1. pristine tungsten (100) surface, one impact of a neutral 15 eV He atom, normally incident, aimed 0.70 Å from a top-layer W atom and 1.57 Å from one 1.5 Å deep, substrate temperature 0 K, depths relative to the highest substrate atom, negative above it: r²SCAN molecular dynamics (remark: one trajectory, not a mean) total kinetic energy of the slab atoms after 0.5 fs 0.00 eV, total kinetic energy of the slab atoms after 2.9 fs 0.00 eV, total kinetic energy of the slab atoms after 5.3 fs 0.00 eV, total kinetic energy of the slab atoms after 7.8 fs 0.00 eV, total kinetic energy of the slab atoms after 11.1 fs 0.20 eV, total kinetic energy of the slab atoms after 14 fs 0.56 eV
2. pristine platinum (111) surface, one impact of a neutral 4 eV Xe atom, 45° off normal, 0 K slab, initial line of flight 1.84 and 1.91 Å from two Pt atoms of the top layer, depth z positive into the slab from the outermost host atom: r²SCAN molecular dynamics (remark: one trajectory, not a mean) total kinetic energy of the slab atoms after 1.3 fs 0.00 eV, total kinetic energy of the slab atoms after 27.2 fs 0.00 eV, total kinetic energy of the slab atoms after 53.7 fs 0.00 eV, total kinetic energy of the slab atoms after 80.2 fs 0.00 eV, total kinetic energy of the slab atoms after 107.4 fs 0.01 eV, total kinetic energy of the slab atoms after 136.7 fs 0.16 eV
3. bromine-terminated silicon (100) in the 2×1 reconstruction (one Br at each end of every dimer), one impact of a neutral 50 eV Ar atom, incident at 75° from the normal, on a line that passes 1.68 Å from Br 2.1 Å above the top and 0.29 Å from Br 2.1 Å above the top, slab at 0 K, depths below the host's highest atom, negative above it: r²SCAN molecular dynamics (remark: one trajectory, not a mean) total kinetic energy of the slab atoms after 0.8 fs 0.00 eV, total kinetic energy of the slab atoms after 5 fs 0.00 eV, total kinetic energy of the slab atoms after 9.2 fs 0.00 eV, total kinetic energy of the slab atoms after 13.4 fs 0.00 eV, total kinetic energy of the slab atoms after 17.6 fs 0.00 eV, total kinetic energy of the slab atoms after 21.7 fs 0.00 eV